First-principles data

Task: estimate the PBEsol on HSE06 geometries result for an aluminum–manganese defect pair (Al_Ga–Mn_Ga) in wurtzite gallium mononitride (charge -1, spin 5/2, about C1 symmetry, nucleus: Ga with 4 N at 1.91 to 1.96 Å, 3.18 Å from the atom with the most spin).
Answer: quadrupole coupling eQVzz/h of ⁶⁹Ga -9.83 MHz and net spin on the atom (in its Voronoi cell) 0.010 electrons